Q: What does DFT-r2SCAN give for O6 Sr2 Ti1 Zr1 (C2/m)?
A: The elastic Debye temperature is 508.4 K.

Task: estimate the DFT-HSE06 result for antifluorite dimagnesium carbide (+2% axial strain along [111] at fixed cross-section).
Answer: calculated smallest direct gap 2.179 eV, energy relative to the unstrained cell 2.872 meV/atom and uniaxial stress, positive in tension 3.346 GPa

Task: estimate the SevenNet-l3i5 (machine-learned potential) result for europium oxybromide (EuOBr) (R3̄m).
Answer: lowest optical phonon at the zone centre (negative if imaginary) 54.89 cm⁻¹

Task: estimate the rVV10 result for C₆H₁₂Te₂ (P1̄).
Answer: formation energy -0.04 eV/atom

Q: What does DFT-HSE06 give for Ca1 Cl6 Cs1 Sb1 (P312) (biaxially strained by +1% in the (0001) plane, cell otherwise fixed)?
A: The calculated band gap is 4.45 eV.

Task: estimate the OFR2 result for FeCo4Sn5 (P4/mmm) (on the lattice of FeCo4Ga5).
Answer: density of states within about 0.2 eV of the Fermi level 0.770 states/eV per atom

Q: What does DFT-HSE06 give for Cu1 Pd2 Pt2 (Cmcm)?
A: The volume is 14.4 Å³/atom.

Task: estimate the r2SCAN+rVV10 result for Ge1 O4 Sn2 Zn1 (Pm).
Answer: hole mass (harmonic mean over directions) 0.519 m_e

Task: estimate the vdW-DF-cx result for Al1 Cu1 Ir1 Zr1 (P4̄3m) (remark: doubtful: it includes the strain energy of another functional's geometry).
Answer: energy relative to the F-43m order 74.28 meV/atom

Task: estimate the PBE0 result for Cd2 K2 S1 Se1 Te1 (Cm) (biaxial ε_∥ = -0.75%, (001) plane).
Answer: calculated band gap 2.83 eV

Task: estimate the DFT-r2SCAN result for Al1 As4 B1 Ga6 N4 (P1) (biaxial ε_∥ = +1.5%, (001) plane).
Answer: volume 15.9 Å³/atom

Task: estimate the DFT-r2SCAN result for Ba4Mg3Al (P4/mmm).
Answer: bulk modulus 18 GPa